Computed values

Formula & Space group & Case & Theory & Remark & Result \\
\hline
tantalum monosulfide(11-20) & P-6m2 & film thickness 8.2 Å & BLYP & - & density of states within about 0.2 eV of the Fermi energy 0.742 states/eV per atom \\
ordered Hf0.5Ti0.5Si & Pmn2_1 & - & DFT-r2SCAN & - & density of states within about 0.2 eV of the Fermi energy 0.238 states/eV per atom \\
CuCo2Ta(11-20) & P3m1 & film thickness 5.3 Å & DFT-PBEsol & - & density of states within about 0.2 eV of the Fermi energy 1.134 states/eV per atom; spin polarization near the Fermi level -22.45 %; maximum local spin moment 1.692 Bohr magnetons \\
Ti2CN(11-20) & R-3m & film thickness 6.0 Å & DFT-r2SCAN & - & density of states within about 0.2 eV of the Fermi energy 0.564 states/eV per atom \\
orthorhombic diiron nitride(001) & - & film thickness 4.7 Å & DFT-PBE & - & density of states within about 0.2 eV of the Fermi energy 1.059 states/eV per atom; spin polarization near the Fermi level -40.63 %; maximum local spin moment 2.270 Bohr magnetons \\
WMnSi2(010) & Amm2 & film thickness 4.5 Å & DFT-PBEsol & doubtful & density of states within about 0.2 eV of the Fermi energy 0.997 states/eV per atom \\
CaF2-type In2Au & - & - & DFT-r2SCAN & - & density of states within about 0.2 eV of the Fermi energy 0.333 states/eV per atom; ⟨vF⟩ 11.98 10⁵ m/s \\
D03 Fe3Ga & Fm-3m & (110) surface, 8.0 Å film & DFT-PBEsol & - & density of states within about 0.2 eV of the Fermi energy 0.936 states/eV per atom; spin polarization near the Fermi level -42.12 %; maximum local spin moment 2.480 Bohr magnetons \\
L12 Zn3Nb(111) & - & film thickness 9.1 Å & PW91 & - & density of states within about 0.2 eV of the Fermi energy 0.690 states/eV per atom \\
AlGaSr(11-20) & P-6m2 & film thickness 6.6 Å & DFT (LDA) & - & density of states within about 0.2 eV of the Fermi energy 1.044 states/eV per atom \\
Ge2WCrTe6 & R3 & sheet, 2 layers & vdW-DF-cx & - & density of states within about 0.2 eV of the Fermi energy 0.763 states/eV per atom; spin polarization near the Fermi level 1.20 %; maximum local spin moment 3.256 Bohr magnetons \\
Ru2Si(001) & Pnma & film thickness 7.4 Å & DFT-PBE & - & density of states within about 0.2 eV of the Fermi energy 0.954 states/eV per atom \\
tantalum ditelluride & P6_3/mmc & two-dimensional crystal, 2-layer-thick film & rSCAN & - & density of states within about 0.2 eV of the Fermi energy 0.849 states/eV per atom \\
ordered W0.5Mo0.5Si2(100) & C2/m & film thickness 11.8 Å & DFT-PBEsol & - & density of states within about 0.2 eV of the Fermi energy 0.446 states/eV per atom \\
antifluorite diiridium phosphide(111) & - & film thickness 9.7 Å & RPBE & - & density of states within about 0.2 eV of the Fermi energy 0.357 states/eV per atom \\
LaHg2 & P6/mmm & - & WC & - & density of states within about 0.2 eV of the Fermi energy 0.683 states/eV per atom; ⟨vF⟩ 5.628 10⁵ m/s \\